Computed values

niccolite (NiAs) (in the unit cell of MnAs) was studied in PBEsol, where its mean distance to the nearest neighbour equals 2.458 Å and its mean distance from the Ni site to its 8 nearest neighbours equals 2.512 Å.
In the lab, Ga0.75Al0.25As (alloy, F-43m) shows a band gap of 1.81 eV (film, 300 K, direct, reflectivity). luzonite Ga3AlAs4 (+1.2% (001) biaxial strain) was studied in r²SCAN, where its computed band gap equals 1.1 eV.
LiCuCl2 [R-3m] (at 3 GPa) was studied in HSE06, where its computed smallest direct gap equals 4.451 eV.
Within PET-OMat-S (machine-learned potential), WSeO6 [P4/mmm] is found to have a shear modulus (Hill average) of 111.6 GPa, a Young's modulus (Hill average) of 266.9 GPa, an elastic constant C11 of 452.0 GPa, an elastic constant C12 of 10.75 GPa, an elastic constant C13 of -10.34 GPa and an elastic constant C33 of 432.3 GPa.